Computed values

* monoclinic diarsenic triselenide (space group No. 12), Ge_As, on the 4i (0.3, 0, 0.86) site: DD-RSH-CAM PL band width W(300 K) for hole capture by the -1 state 0.26 eV
* tetragonal Al₃Ga₄InBa₂ (space group No. 115), (001) slab, Ba-terminated, with Ga beneath: r²SCAN work function Φ 2.0 eV